Computed values

With r2SCANh+SOC, we obtain for RbTlSb2S4 in No. 5 a volume of 31 Å³/atom. With Stillinger-Weber (force field), we obtain for ordered Cd0.5Hg0.5S in No. 122 (+0.5% biaxial strain in the (100) plane) a lowest optical phonon at the zone centre (negative if imaginary) of 88.62 cm⁻¹. With PET-OMat-S (machine-learned potential), we obtain for LaPdSiN in No. 129 a bulk modulus of 128 GPa. Calculations on BeMg3Te4 in No. 8 with GGA-PBEsol yield a calculated band gap of 2.2 eV. With HSE12s, we obtain for Cu2SnTe3 in No. 44 (+3% biaxial strain in the (010) plane) (remark: doubtful) a calculated band gap of 0.3 eV. Calculations on CuAl3 in No. 223 with HSE06 yield a density of states within about 0.2 eV of the Fermi level of 0.297 states/eV per atom. With r2SCAN+D3(BJ), we obtain for ZrOHI in No. 166 (remark: without LO-TO splitting) a highest zone-center phonon of 1250 cm-1. With HSEsol, we obtain for HfZr2MoN4 in No. 187 a density of states within about 0.2 eV of the Fermi level of 0.278 states/eV per atom. With GGA-PBEsol, we obtain for Na2O in P42/mnm a lowest optical phonon at the zone centre (negative if imaginary) of 73.42 cm⁻¹, a mean lattice thermal conductivity at 300 K of 7.359 W/(m K), a lattice thermal conductivity across the c axis at 300 K of 6.391 W/(m K), a lattice thermal conductivity along the c axis at 300 K of 9.297 W/(m K) and a mean lattice thermal conductivity at 300 K with a single isotope of each element of 7.361 W/(m K). With HISS, we obtain for Nb2PdPt5 in No. 21 a volume of 15 Å³/atom. With optB88-vdW, we obtain for MgHgO2 in R-3m a lowest optical phonon at the zone centre (negative if imaginary) of 121.6 cm⁻¹. Calculations on PdNiGe in No. 129 (-1.5% biaxial strain in the (110) plane) with GGA-PBEsol yield a density of states within about 0.2 eV of the Fermi level of 0.166 states/eV per atom, an energy relative to the unstrained cell of 6.591 meV/atom and a mean in-plane stress, positive in tension of -5.425 GPa. With HSE06, we obtain for RuAg in Pm-3m (remark: without LO-TO splitting) a highest zone-center phonon of 226 cm-1. With PBEsol+DMFT, we obtain for Nb3CoAl3Ga2 in No. 189 a calculated band gap of 0.0 eV. With r²SCAN, we obtain for Pb5ZnSe6 in No. 12 a formation energy of -0.6 eV/atom. With GGA-PBEsol, we obtain for MnCuF6 in No. 148 (remark: not the ground state) an elastic constant C13 of 30.93 GPa, an elastic constant C33 of 102.6 GPa, an elastic constant C44 of 20.04 GPa, a largest spin moment on one atom of 2.480 μB, a Poisson's ratio (Hill average) of 0.243 and a longitudinal speed of sound in a polycrystal of 3.885 km/s. With GGA-PBEsol, we obtain for SrPdRhGe2 in I-4m2 (remark: without LO-TO splitting) a highest zone-center phonon of 226 cm-1. Calculations on AgSn2Br5 in No. 15 with optB88-vdW (remark: doubtful: it includes the strain energy of another functional's geometry) yield a formation energy of -0.9 eV/atom. Calculations on 2H-vanadium(IV) telluride in No. 194 with HSE06 yield a calculated band gap of 0.4 eV. With r2SCAN+D3(BJ), we obtain for Ca2H2BrI in No. 99 (remark: doubtful) a hole mass (harmonic mean over directions) of 0.830 m_e. Calculations on LaLuCu2O2Se2 in P4mm (-1.6% uniaxial strain along [100]) with r²SCAN yield a volume of 17 Å³/atom. With HSE06, we obtain for Cu2MgSnSSe3 in No. 8 an electron effective mass of 0.15 m_e. With HSE06, we obtain for VPtSi in No. 194 a magnetic moment of 0.9 μB/atom. With r²SCAN, we obtain for CuPt-ordered In0.5Al0.5P in No. 160 (at 6 GPa) a lowest optical phonon at the zone centre (negative if imaginary) of 72.64 cm⁻¹, a mean lattice thermal conductivity at 300 K of 41.24 W/(m K), a lattice thermal conductivity across the c axis at 300 K of 46.26 W/(m K), a lattice thermal conductivity along the c axis at 300 K of 31.21 W/(m K) and a mean lattice thermal conductivity at 300 K with a single isotope of each element of 41.39 W/(m K).